trigonal Nb<sub>4</sub>Ta<sub>3</sub>Mo<sub>2</sub> (No. 164), at 4 GPa by HSE06 → mean atomic volume 16.9 Å³ per atom
rhombohedral KTmO<sub>2</sub> (No. 166) by r2SCAN → mean atomic volume 15.6 Å³ per atom